Simulation summary

With LDA on r²SCAN+rVV10 geometries, we obtain for a free-standing (111) film of 5 cation layers cut from polar orthorhombic (Pca21) HfO2 (polar axis c, with 4 HF taken up on each face per 45 Å² cell) (remark: not checked against measurements; some molecules are loosely bound and turn easily; sensitive to the arrangement of H) a ΔE<sub>vac</sub> (P+ surface minus P− surface) of -2.43 eV.
Calculations on a free-standing ZrO<sub>2</sub> slab (parent phase: polar orthorhombic Pca21, orientation: (101), cation layers: 8) (bulk P along [001], HCl surface density of 3 per 37 Å² on each of the two faces) with r²SCAN+rVV10 (remark: not checked against measurements; it may have no barrier to the lower form; sensitive to the arrangement of H; only metastable) yield a ΔE<sub>vac</sub> (P+ surface minus P− surface) of -0.38 eV and an IE shift vs. bare film (from bulk E<sub>v</sub>, avg. of both faces) of 2.02 eV.
Calculations on a free-standing Hf<sub>0.5</sub>Zr<sub>0.5</sub>O<sub>2</sub> slab (parent phase: polar orthorhombic Pca21, orientation: (111), cation layers: 3) (polarization along the c axis, alternating Hf/Zr layers, per 45 Å² surface cell: 4 adsorbed H<sub>2</sub>O per side, 1 H⁺ moved from the positive to the negative side) with PBEsol on r²SCAN+rVV10 geometries (remark: not checked against measurements; some molecules are loosely bound and turn easily; sensitive to the arrangement of H) yield a ΔE<sub>vac</sub> (P+ surface minus P− surface) of 0.80 eV.